First-principles data

compound & space group & method & V/N [Å³/atom] \\
\hline
Pb2CdSnS4 & Pmm2 & SevenNet-0 (machine-learned potential) & 25 \\
Yb$_{3}$PbC & Pm$\bar{3}$m & SevenNet-0 (machine-learned potential) & 25 \\